crystal, symmetry, theory, result
nickel germanide (Ni3Ge2), "Pnma, #62", r2SCAN, imaginary dielectric function ε_2 (interband only) at 3 eV 9.7; imaginary dielectric function ε_2 (interband only) at 5 eV 12
Mg-Cu-Al compound Mg2Cu2Al3, "C2/m, #12", r2SCAN, imaginary dielectric function ε_2 (interband only) at 3 eV 17; imaginary dielectric function ε_2 (interband only) at 5 eV 3.6
calcium iridium germanide (Ca2IrGe3), "Fmmm, #69", r2SCAN, imaginary dielectric function ε_2 (interband only) at 0.5 eV 28; imaginary dielectric function ε_2 (interband only) at 0.75 eV 30; imaginary dielectric function ε_2 (interband only) at 1 eV 34; imaginary dielectric function ε_2 (interband only) at 1.25 eV 20; imaginary dielectric function ε_2 (interband only) at 1.5 eV 15; imaginary dielectric function ε_2 (interband only) at 2 eV 10
Zn-In compound Zn3In, "Cmcm, #63", r2SCAN, imaginary dielectric function ε_2 (interband only) at 0.5 eV 112; imaginary dielectric function ε_2 (interband only) at 0.75 eV 78; imaginary dielectric function ε_2 (interband only) at 1 eV 56; imaginary dielectric function ε_2 (interband only) at 1.25 eV 47; imaginary dielectric function ε_2 (interband only) at 1.5 eV 41; imaginary dielectric function ε_2 (interband only) at 2 eV 36
La4ZnGa3, I4/mmm, r2SCAN, imaginary dielectric function ε_2 (interband only) at 3 eV 10; imaginary dielectric function ε_2 (interband only) at 5 eV 7.1
Ba-Ni-Ir-Ga compound BaNiIrGa, "R3m, #160", r2SCAN, imaginary dielectric function ε_2 (interband only) at 3 eV 9.7; imaginary dielectric function ε_2 (interband only) at 5 eV 3.1
PdCu2Ga3, Pmc21, r2SCAN, imaginary dielectric function ε_2 (interband only) at 3 eV 14; imaginary dielectric function ε_2 (interband only) at 5 eV 7.8
calcium nickel ruthenium germanide (Ca2Ni3RuGe4), "P-4m2, #115", r2SCAN, imaginary dielectric function ε_2 (interband only) at 0.5 eV 44; imaginary dielectric function ε_2 (interband only) at 0.75 eV 39; imaginary dielectric function ε_2 (interband only) at 1 eV 34; imaginary dielectric function ε_2 (interband only) at 1.25 eV 37; imaginary dielectric function ε_2 (interband only) at 1.5 eV 30; imaginary dielectric function ε_2 (interband only) at 2 eV 15
magnesium nickel silicide (Mg2NiSi2), "C2/m, #12", r2SCAN, imaginary dielectric function ε_2 (interband only) at 3 eV 21; imaginary dielectric function ε_2 (interband only) at 5 eV 8.2
yttrium tin carbide (Y2SnC), "R-3m, #166", r2SCAN, imaginary dielectric function ε_2 (interband only) at 3 eV 8.9; imaginary dielectric function ε_2 (interband only) at 5 eV 5.8
calcium magnesium zinc germanide (Ca2MgZn3Ge4), "P-4m2, #115", r2SCAN, imaginary dielectric function ε_2 (interband only) at 3 eV 23; imaginary dielectric function ε_2 (interband only) at 5 eV 6.8
ScHf2Pt9, P4/mmm, r2SCAN, imaginary dielectric function ε_2 (interband only) at 3 eV 31; imaginary dielectric function ε_2 (interband only) at 5 eV 9.5
Sr-Ir-In compound Sr3IrIn, "Pmmn, #59", r2SCAN, imaginary dielectric function ε_2 (interband only) at 0.5 eV 48; imaginary dielectric function ε_2 (interband only) at 0.75 eV 31; imaginary dielectric function ε_2 (interband only) at 1 eV 24; imaginary dielectric function ε_2 (interband only) at 1.25 eV 19; imaginary dielectric function ε_2 (interband only) at 1.5 eV 12; imaginary dielectric function ε_2 (interband only) at 2 eV 11
Eu-Y-Tl compound EuYTl2, "P4/mmm, #123", r2SCAN, imaginary dielectric function ε_2 (interband only) at 3 eV 8.7; imaginary dielectric function ε_2 (interband only) at 5 eV 7.3
Rh-Zn-Sn compound Rh3Zn2Sn, "P-3m1, #164", r2SCAN, imaginary dielectric function ε_2 (interband only) at 0.5 eV 20; imaginary dielectric function ε_2 (interband only) at 0.75 eV 17; imaginary dielectric function ε_2 (interband only) at 1 eV 19; imaginary dielectric function ε_2 (interband only) at 1.25 eV 23; imaginary dielectric function ε_2 (interband only) at 1.5 eV 21; imaginary dielectric function ε_2 (interband only) at 2 eV 19
Ca2Ag3GaSn4, P-4m2, r2SCAN, imaginary dielectric function ε_2 (interband only) at 3 eV 16; imaginary dielectric function ε_2 (interband only) at 5 eV 4.5
RhCuSn4, I41/amd, r2SCAN, imaginary dielectric function ε_2 (interband only) at 0.5 eV 66; imaginary dielectric function ε_2 (interband only) at 0.75 eV 41; imaginary dielectric function ε_2 (interband only) at 1 eV 36; imaginary dielectric function ε_2 (interband only) at 1.25 eV 31; imaginary dielectric function ε_2 (interband only) at 1.5 eV 33; imaginary dielectric function ε_2 (interband only) at 2 eV 32
Mg-Zn-Al compound MgZn2Al6, "C2/m, #12", r2SCAN, imaginary dielectric function ε_2 (interband only) at 3 eV 7.7; imaginary dielectric function ε_2 (interband only) at 5 eV 1.4
Gd-Hg compound GdHg3, "P6_3/mmc, #194", r2SCAN, imaginary dielectric function ε_2 (interband only) at 0.5 eV 120; imaginary dielectric function ε_2 (interband only) at 0.75 eV 60; imaginary dielectric function ε_2 (interband only) at 1 eV 46; imaginary dielectric function ε_2 (interband only) at 1.25 eV 29; imaginary dielectric function ε_2 (interband only) at 1.5 eV 23; imaginary dielectric function ε_2 (interband only) at 2 eV 14
Sr-Ca-Pd-Au compound SrCaPdAu, "F-43m, #216", r2SCAN, imaginary dielectric function ε_2 (interband only) at 3 eV 6.4; imaginary dielectric function ε_2 (interband only) at 5 eV 4.9
Mg-Pt-Al compound Mg4Pt5Al, "P4/mmm, #123", r2SCAN, imaginary dielectric function ε_2 (interband only) at 3 eV 11; imaginary dielectric function ε_2 (interband only) at 5 eV 4.9
Ca-In-Ga compound Ca2In8Ga, "P4/mmm, #123", r2SCAN, imaginary dielectric function ε_2 (interband only) at 0.5 eV 180; imaginary dielectric function ε_2 (interband only) at 0.75 eV 91; imaginary dielectric function ε_2 (interband only) at 1 eV 58; imaginary dielectric function ε_2 (interband only) at 1.25 eV 38; imaginary dielectric function ε_2 (interband only) at 1.5 eV 32; imaginary dielectric function ε_2 (interband only) at 2 eV 18
Ag-Ga compound AgGa2, "I4/mcm, #140", r2SCAN, imaginary dielectric function ε_2 (interband only) at 0.5 eV 127; imaginary dielectric function ε_2 (interband only) at 0.75 eV 72; imaginary dielectric function ε_2 (interband only) at 1 eV 56; imaginary dielectric function ε_2 (interband only) at 1.25 eV 47; imaginary dielectric function ε_2 (interband only) at 1.5 eV 35; imaginary dielectric function ε_2 (interband only) at 2 eV 23
palladium silver germanide (Pd7AgGe2), "I4/mmm, #139", r2SCAN, imaginary dielectric function ε_2 (interband only) at 3 eV 12; imaginary dielectric function ε_2 (interband only) at 5 eV 5.1